Q: What does PBE0-D3(BJ)/SMD//B3LYP-D4 with no outer waters give for the aqueous conversion of [Cu(C6H4NO2)(H2O)4]⁺ (octahedral, doublet, ligand bound by 1 carboxyl O and 1 ring N) to [Cu(C6H4NO2)(H2O)3]⁺ (square pyramidal, doublet, ligand bound by 1 carboxyl O and 1 ring N) (balanced by liquid water; ligand, in any protonation state: picolinate) (remark: not checked against measurements)?
A: The standard Gibbs energy change at 25 °C is -5.2 kJ/mol.

Task: estimate the r2SCAN-D4/SMD//B3LYP-D4 with no outer waters result for the aqueous conversion of [BiCl2(OH)(H2O)2] (distorted square pyramidal, singlet) to [BiCl2(OH)] (trigonal pyramidal, singlet) (balanced by liquid water) (remark: not checked against measurements).
Answer: standard Gibbs energy change at 25 °C 1.4 kJ/mol

Task: estimate the PBE0-D3(BJ)/SMD//B3LYP-D4 with no outer waters result for the aqueous conversion of [Cr(C4H4O6)(H2O)4]⁺ (octahedral, quartet, ligand bound by 1 alcohol O and 1 carboxyl O, protonated at alcohol O and carboxyl O) to [Cr(C4H4O6)(H2O)3]⁺ (octahedral, quartet, ligand bound by 1 alcohol OH and 2 carboxyl O, protonated at alcohol O and coordinated alcohol O) (balanced by liquid water; ligand, in any protonation state: L-tartrate) (remark: not checked against measurements).
Answer: standard Gibbs energy change at 25 °C 5.4 kJ/mol

Q: What does PBE0-D3(BJ)/SMD//B3LYP-D4 with no outer waters give for the aqueous conversion of [Zr(C2H3O2)2(OH)2(H2O)] (distorted pentagonal bipyramidal, singlet, ligand bound by 4 carboxyl O) to [Zr(C2H3O2)2(OH)2(H2O)2] (octahedral, singlet, ligand bound by 2 carboxyl O) (balanced by liquid water; ligand, in any protonation state: acetate) (remark: not checked against measurements)?
A: The standard Gibbs energy change at 25 °C is 1.7 kJ/mol.

Task: estimate the PBE0-D3(BJ)/SMD//B3LYP-D4 with no outer waters result for the aqueous conversion of [Ni(C2H4NO2)(OH)(H2O)3] (octahedral, triplet, ligand bound by 1 amine N and 1 carboxyl O) to [Ni(C2H4NO2)(OH)(H2O)2] (square pyramidal, triplet, ligand bound by 1 amine N and 1 carboxyl O) (balanced by liquid water; ligand, in any protonation state: glycinate) (remark: not checked against measurements).
Answer: standard Gibbs energy change at 25 °C 3.3 kJ/mol

Task: estimate the ωB97M-V/SMD//B3LYP-D4 with no outer waters result for the aqueous conversion of [Sr(OH)2(H2O)6] (distorted square antiprismatic, singlet) to [Sr(OH)2(H2O)5] (capped trigonal prismatic, singlet) (balanced by liquid water) (remark: not checked against measurements).
Answer: standard Gibbs energy change at 25 °C 2.0 kJ/mol

Q: What does LC-ωPBE-D3(BJ)/SMD//B3LYP-D4 with no outer waters give for the aqueous conversion of [CoF5(OH)]³⁻ (octahedral, quintet) to [CoF5(OH)]³⁻ (octahedral, singlet) (remark: not checked against measurements; a species may have a lower form)?
A: The standard Gibbs energy change at 25 °C is 10.7 kJ/mol.

Q: What does ωB97M-V/SMD//B3LYP-D4 with no outer waters give for the aqueous conversion of [Ce(C2H3O2)(OH)(H2O)5]⁺ (distorted dodecahedral, doublet, ligand bound by 2 carboxyl O) to [Ce(C2H3O2)(OH)(H2O)4]⁺ (pentagonal bipyramidal, doublet, ligand bound by 2 carboxyl O) (balanced by liquid water; ligand, in any protonation state: acetate) (remark: not checked against measurements)?
A: The standard Gibbs energy change at 25 °C is 2.0 kJ/mol.

Task: estimate the r2SCAN-D4/SMD//B3LYP-D4 with no outer waters result for the aqueous conversion of HSO3⁻ (singlet, protonated at O) to HSO3⁻ (singlet, protonated at S) (ligand, in any protonation state: sulfite) (remark: not checked against measurements).
Answer: standard Gibbs energy change at 25 °C -10.5 kJ/mol

Q: What does ωB97M-V/SMD//B3LYP-D4 with 12 explicit outer waters and a learned potential's vibrations give for the aqueous conversion of [VOF2(OH)(H2O)]⁻ (trigonal bipyramidal, doublet) to [VOF2(OH)(H2O)2]⁻ (octahedral, doublet) (balanced by liquid water) (remark: not checked against measurements; unsure by about 10 kJ/mol)?
A: The standard Gibbs energy change at 25 °C is 24.0 kJ/mol.

Task: estimate the ωB97M-V/SMD//B3LYP-D4 with no outer waters result for the aqueous conversion of [Pb(C2H4NO2)(H2O)3]⁺ (roughly square pyramidal, singlet, ligand bound by 1 amine N and 1 carboxyl O) to [Pb(C2H4NO2)(H2O)]⁺ (trigonal pyramidal, singlet, ligand bound by 1 amine N and 1 carboxyl O) (balanced by liquid water; ligand, in any protonation state: glycinate) (remark: not checked against measurements).
Answer: standard Gibbs energy change at 25 °C -8.6 kJ/mol

Task: estimate the r2SCAN-D4/SMD//B3LYP-D4 with no outer waters result for the aqueous conversion of [Cu(C4H3O6)(H2O)3]⁻ (square pyramidal, doublet, ligand bound by 1 alcohol O and 1 carboxyl O, protonated at alcohol O) to [Cu(C4H3O6)(H2O)2]⁻ (square planar, doublet, ligand bound by 1 alcohol O and 1 carboxyl O, protonated at alcohol O) (balanced by liquid water; ligand, in any protonation state: L-tartrate) (remark: not checked against measurements).
Answer: standard Gibbs energy change at 25 °C -1.8 kJ/mol

Task: estimate the PBE0-D3(BJ)/SMD//B3LYP-D4 with no outer waters result for the aqueous conversion of [Co(C2H3O2)(OH)(H2O)4] (octahedral, quartet, ligand bound by 1 carboxyl O) to [Co(C2H3O2)(OH)(H2O)2] (trigonal bipyramidal, quartet, ligand bound by 2 carboxyl O) (balanced by liquid water; ligand, in any protonation state: acetate) (remark: not checked against measurements).
Answer: standard Gibbs energy change at 25 °C -9.1 kJ/mol

Q: What does ωB97M-V/SMD//B3LYP-D4 with no outer waters give for the aqueous conversion of [Zn(C4H5O6)(H2O)4]⁺ (octahedral, singlet, ligand bound by 1 alcohol OH and 1 carboxyl O, protonated at alcohol O, carboxyl O and coordinated alcohol O) to [Zn(C4H5O6)(H2O)5]⁺ (octahedral, singlet, ligand bound by 1 carboxyl O, protonated at alcohol O ×2 and carboxyl O) (balanced by liquid water; ligand, in any protonation state: L-tartrate) (remark: not checked against measurements)?
A: The standard Gibbs energy change at 25 °C is 9.7 kJ/mol.

Q: What does ωB97M-V/SMD//B3LYP-D4 with no outer waters give for the aqueous conversion of [Ru(SO4)2(H2O)4]⁻ (octahedral, doublet, ligand bound by 2 sulfuryl O) to [Ru(SO4)2(H2O)3]⁻ (octahedral, doublet, ligand bound by 3 sulfuryl O) (balanced by liquid water; ligand, in any protonation state: sulfate) (remark: not checked against measurements)?
A: The standard Gibbs energy change at 25 °C is 15.2 kJ/mol.

Q: What does LC-ωPBE-D3(BJ)/SMD//B3LYP-D4 with no outer waters give for the aqueous conversion of [La(C6H4O2)(H2O)7]⁺ (capped square antiprismatic, singlet, ligand bound by 2 phenolic O) to [La(C6H4O2)(H2O)6]⁺ (dodecahedral, singlet, ligand bound by 2 phenolic O) (balanced by liquid water; ligand, in any protonation state: catecholate) (remark: not checked against measurements)?
A: The standard Gibbs energy change at 25 °C is -1.2 kJ/mol.